Simulation summary

We ran PBEsol+D3(BJ)+SOC on Sn2Ca6NF (space group Fm-3m) and found that its computed electronic band gap is 0.00 eV.
When NaRb2P (space group P6_3/mmc) is calculated with HSE06, the computed electronic band gap is 0.83 eV.
We ran HSE06 on Pt2PdCoN (space group P4/mmm) (in the unit cell of CoPdNi2N) and found that its computed electronic band gap is 0.00 eV.
When ZrSnSe4 (space group I-4) (in the unit cell of SnGeSe4) is calculated with TASK, the computed electronic band gap is 1.67 eV.